First-principles data

Compound & Space group & Method & Lattice constant a [Å] & Lattice constant b [Å] & Lattice constant c [Å] & Density [g/cm³] & Mean distance to the nearest neighbour [Å] & Β of the conventional cell [°] \\
\hline
IrPd2Au3 & C2/m & DFT-PBEsol & 9.343 & 2.795 & 8.024 & 17.45 & 2.788 & 115.2 \\